Calculated properties

When cubic zirconia(111) grown on rhombohedral Sb2TeSe2(0001) is calculated with r²SCAN+rVV10 with HSE06 band edges, the valence offset (film less substrate) is -2.93 eV and the conduction offset (film less substrate) is 1.56 eV. We ran r²SCAN+rVV10 with HSE06 band edges on tetragonal zinc diphosphide (001) grown on hafnium oxide (100) (Pca2_1) and found that its valence offset (film less substrate) is 3.15 eV and its conduction offset (film less substrate) is -0.76 eV. We ran r²SCAN+rVV10 with HSE06 band edges on cubic scandium oxide (100) grown on cubic Sc4C3(100) and found that its valence offset (film less substrate) is -4.47 eV and its conduction offset (film less substrate) is 0.25 eV. We ran r²SCAN+rVV10 with HSE06 band edges on trigonal lanthanum oxysulfide (01-11) grown on trigonal lanthanum oxyselenide (01-11) and found that its valence offset (film less substrate) is -0.80 eV and its conduction offset (film less substrate) is 0.02 eV. We ran r²SCAN+rVV10 with HSE06 band edges on Fm-3m BaS(100) on Fm-3m LiCl(100) and found that its valence offset (film less substrate) is 2.11 eV and its conduction offset (film less substrate) is -2.71 eV. We ran r²SCAN+rVV10 with HSE06 band edges on tetragonal Ba4Sb2O(001) grown on cubic calcium telluride (100) and found that its valence offset (film less substrate) is 0.90 eV and its conduction offset (film less substrate) is -0.17 eV. We ran DFT-HSE06 on cubic zinc telluride (110) grown on tetragonal AlInAs2(112) [zincblende (110)], lattice match 2 (remark: not checked against measurements) and found that its valence offset (film less substrate) is 0.04 eV and its conduction offset (film less substrate) is 0.67 eV. We ran DFT-HSE06 on F-43m GaSb(110) on P-4m2 InGaAs2(100) [zincblende (110)], fit 3 (remark: this method missed its lab check) and found that its valence offset (film less substrate) is 0.60 eV and its conduction offset (film less substrate) is 0.66 eV. When hexagonal aluminum nitride (10-10) grown on orthorhombic distrontium germanide (100) is calculated with r²SCAN+rVV10 with HSE06 band edges, the valence offset (film less substrate) is -3.32 eV and the conduction offset (film less substrate) is 1.54 eV. We ran r²SCAN+rVV10 with HSE06 band edges on cubic rubidium hexachloroplumbate (100) grown on orthorhombic zirconia(100) and found that its valence offset (film less substrate) is -0.12 eV and its conduction offset (film less substrate) is -3.34 eV. We ran r²SCAN+rVV10 with HSE06 band edges on hexagonal InGaO3(0001) grown on orthorhombic Sr3P4(100) and found that its valence offset (film less substrate) is -3.06 eV and its conduction offset (film less substrate) is -1.26 eV. When I4/mmm Cs2HgO2(110) on F-43m GaAs(110) is calculated with r²SCAN+rVV10 with HSE06 band edges, the valence offset (film less substrate) is -1.35 eV and the conduction offset (film less substrate) is 0.75 eV. When tetragonal BaAu2O4(101) grown on rhombohedral MgAl2Se4(0001) is calculated with r²SCAN+rVV10 with HSE06 band edges, the valence offset (film less substrate) is -0.96 eV and the conduction offset (film less substrate) is 0.08 eV. We ran r²SCAN+rVV10 with HSE06 band edges on F-43m CuBr(110) on I-42d AgInS2(110) (remark: this method missed its lab check) and found that its valence offset (film less substrate) is 0.57 eV and its conduction offset (film less substrate) is 1.30 eV. When orthorhombic distrontium germanide (100) grown on monoclinic lanthanum oxyorthosilicate (10-1) is calculated with r²SCAN+rVV10 with HSE06 band edges, the valence offset (film less substrate) is 4.28 eV and the conduction offset (film less substrate) is -1.18 eV. When orthorhombic disilicon dinitride oxide (100) grown on hexagonal indium nitride (10-10) is calculated with r²SCAN+rVV10 with HSE06 band edges, the valence offset (film less substrate) is -1.51 eV and the conduction offset (film less substrate) is 4.46 eV.